DFT results

| compound | space group | theory | D(E) averaged from about 0.2 eV below to about 0.2 eV above EF [states/eV per atom] | near-EF spin polarization [%] | shear modulus (VRH average) [GPa] | polycrystalline Young's modulus (Hill) [GPa] | elastic modulus C11 [GPa] | elastic modulus C12 [GPa] |
|---|---|---|---|---|---|---|---|---|
| Fe4Ni5 | I4/mmm | DFT-PBEsol | 1.060 | -68.08 | 75.32 | 201.9 | 320.0 | 127.1 |